{"formula": "Ni2Fe3Mn2", "sg": "C2/m", "case": "(100) facet, 9.9 Å thick film", "xc": "DFT-r2SCAN", "remark": "not the ground state", "magnetic moment [μB per atom]": 2.31}
{"formula": "Hf2Mn3Ge4", "sg": "Fmmm", "xc": "DFT (LDA)", "magnetic moment [μB per atom]": 0.52}
{"formula": "Fe8Zr2SiGe3", "sg": "Amm2", "xc": "DFT-PBEsol", "magnetic moment [μB per atom]": 0.50}
{"formula": "Ga2Cu4MnHf", "sg": "P4/mmm", "xc": "DFT-PBEsol", "magnetic moment [μB per atom]": 0.46}
{"formula": "NiNa2RbO2", "sg": "I4/mmm", "case": "(100) facet, 6.9 Å thick film", "xc": "HISS", "magnetic moment [μB per atom]": 0.17}
{"formula": "Ni3Co4Ru", "sg": "Pmm2", "case": "(110) facet, 4.1 Å thick film", "xc": "DFT-PBEsol", "magnetic moment [μB per atom]": 1.08}
{"formula": "ZrHfCSi", "case": "slab model of the (110) surface, ca. 12 Å thick, in the ordered crystal's own setting, outermost Si sites occupied by Ti", "xc": "DFT-PBEsol", "magnetic moment [μB per atom]": 0.15}
{"formula": "PtU", "sg": "Cmcm", "case": "(001) facet, 4.0 Å thick film", "xc": "DFT-PBEsol", "magnetic moment [μB per atom]": 1.11}
{"formula": "CaMnRhP2", "sg": "I-4m2", "case": "(100) surface, 3.9 Å film", "xc": "DFT-HSE06", "magnetic moment [μB per atom]": 0.80}
{"formula": "Co5FeMn2Hf4", "sg": "C2/m", "xc": "DFT-PBEsol", "magnetic moment [μB per atom]": 0.48}
{"formula": "iron monoaluminide (FeAl)", "sg": "Imma", "case": "(001) facet, 12.2 Å thick film", "xc": "DFT-r2SCAN", "magnetic moment [μB per atom]": 1.19}
{"formula": "Mn2IrCo2NiGa2", "sg": "P-4m2", "xc": "DFT-r2SCAN", "magnetic moment [μB per atom]": 1.17}
{"formula": "FeCo8Ni3", "sg": "P-31m", "case": "(10-10) surface, 7.4 Å film", "xc": "DFT-HSE06", "magnetic moment [μB per atom]": 1.80}
{"formula": "Ni5Pd7", "sg": "C2/m", "case": "(100) facet, 5.4 Å thick film", "xc": "DFT-r2SCAN", "magnetic moment [μB per atom]": 0.54}
{"formula": "Mo2CrPdN", "sg": "P4/mmm", "xc": "OFR2", "magnetic moment [μB per atom]": 0.25}
{"formula": "ZnCoY2", "sg": "P4/mmm", "xc": "DFT-HSE06", "magnetic moment [μB per atom]": 0.18}
{"formula": "Au2PrSi2", "sg": "I4/mmm", "xc": "DFT-r2SCAN", "magnetic moment [μB per atom]": 0.45}
{"formula": "SnCoF6", "sg": "R-3", "case": "(10-10) facet, 6.0 Å thick film", "xc": "DFT-PBEsol", "magnetic moment [μB per atom]": 0.38}
{"formula": "NiPt8", "sg": "I4/mmm", "xc": "DFT-HSE06", "magnetic moment [μB per atom]": 0.48}
{"formula": "RhMnHf2", "case": "slab model of the (110) surface, around 9 angstroms thick, outermost manganese swapped out for iron", "xc": "DFT-HSE06", "magnetic moment [μB per atom]": 0.17}
{"formula": "NiCo3", "sg": "R-3m", "case": "(11-20) facet, 6.1 Å thick film", "xc": "vdW-DF-C09", "magnetic moment [μB per atom]": 1.46}
{"formula": "CaBa3", "case": "slab model of the (110) surface, around 14 angstroms thick, outermost barium swapped out for europium", "xc": "DFT-r2SCAN", "magnetic moment [μB per atom]": 2.88}
{"formula": "NiMnF6", "sg": "R-3", "case": "(11-20) facet, 9.9 Å thick film", "xc": "DFT-PBEsol", "magnetic moment [μB per atom]": 0.62}
{"formula": "silver nickelate (AgNiO2)", "sg": "C2/c", "case": "(001) facet, 7.4 Å thick film", "xc": "DFT (LDA)", "magnetic moment [μB per atom]": 0.21}
{"formula": "fcc cobalt", "case": "(111) facet, 6.0 Å thick film", "xc": "PBEsol+SOC", "magnetic moment [μB per atom]": 1.71}
{"formula": "CrTl2FCl3", "sg": "Immm", "xc": "DFT-r2SCAN", "magnetic moment [μB per atom]": 0.57}
{"formula": "ZnRh2Sr", "case": "slab model of the (11-20) surface, ca. 11 Å thick, in the ordered crystal's own setting, outermost Rh sites occupied by Co", "xc": "DFT-PBEsol", "magnetic moment [μB per atom]": 0.35}
{"formula": "MnAlSi", "sg": "Pnma", "case": "(010) surface, 9.1 Å film", "xc": "DFT (LDA)", "magnetic moment [μB per atom]": 0.28}
{"formula": "AlZn4Ti5", "sg": "P4/mmm", "xc": "DFT-HSE06", "magnetic moment [μB per atom]": 0.47}
{"formula": "Ni2PdFe2Mn", "sg": "P4/mmm", "case": "(110) facet, 5.5 Å thick film", "xc": "DFT-PBEsol", "magnetic moment [μB per atom]": 1.90}
{"formula": "Co2Ir", "sg": "C2/m", "xc": "GAM", "magnetic moment [μB per atom]": 1.47}
{"formula": "CaMn2Bi2", "sg": "P21/m", "case": "(010) surface, 4.0 Å film", "xc": "DFT-r2SCAN", "remark": "not the ground state", "magnetic moment [μB per atom]": 1.80}